Computed values

PBEsol+U+D3(BJ) gives the lithium copper silver oxide Li10CuAgO8 (space group C2/m) an effective mass of electrons of 1.11 m_0.

MS-B86bl gives Sb2SnSe5 (space group P1) an effective mass of electrons of 0.98 m_0.

HISS predicts that an isolated sheet of lead oxide PbO (space group P6_3mc) (1 layer) has an effective mass of electrons of 0.55 m_0.

r²SCAN gives Pb6SeS5 (space group P-62m) (remark: doubtful: the gap is so narrow that the bands may be inverted) an effective mass of electrons of 0.08 m_0.

optB88-vdW predicts that In2Al3GaP4As2 (space group C2) has an effective mass of electrons of 0.12 m_0.

TASK gives MgCd2STeSe (space group C2/c) an effective mass of electrons of 0.31 m_0.

GGA-PBEsol gives Cd2Mg3ZnS6 (space group Pm) an effective mass of electrons of 0.20 m_0.

HISS predicts that an isolated sheet of bismuth telluride BiTe2 (space group C2/m) (2 layers) has an effective mass of electrons of 0.34 m_0.

LDA gives the tin mercury selenide SnHgSe2 (space group R3m) an effective mass of electrons of 0.38 m_0.

r²SCAN gives Li3Nb2VCo3Al3 (space group Cc) (remark: doubtful: the gap is so narrow that the bands may be inverted) an effective mass of electrons of 2.01 m_0.

r²SCAN+D3(BJ) gives Bi5SbTe8S (space group Cm) an effective mass of electrons of 0.16 m_0.

PBEsol+D3(BJ) predicts that Sr2Na4Se3S (space group Cm) has an effective mass of electrons of 0.23 m_0.

GGA-PBEsol gives MgLaNO (space group Pca2_1) (remark: doubtful) an effective mass of electrons of 1.53 m_0.

TASK gives Rb5CuBi2 (space group R-3m) an effective mass of electrons of 0.25 m_0.

HSE gives the calcium tin selenide Ca3SnSe4 (space group Pm-3m) an effective mass of electrons of 0.07 m_0.

r²SCAN predicts that BaSrMg4Ti4O14 (space group Cm) (remark: doubtful) has an effective mass of electrons of 1.26 m_0.